DFT results

Within r2SCAN+rVV10, one Ar atom in amorphous SiO2 (at one cell's bottleneck, in a ring of 7 Si and 7 O atoms, centred 2.2 Å from the nearest atom of the undisturbed glass, closest contact Ar to O 2.57 Å) (remark: not checked against measurements; a learned potential made the glass) is found to have an overall permeation barrier along the optimal minimum-energy path (MEP) through the glass, referenced to the isolated gas species of 1.15 eV, a percolation barrier for diffusion through the glass, measured from the deepest site of 1.37 eV and a ZPE correction to the activation energy of permeation of 0.03 eV.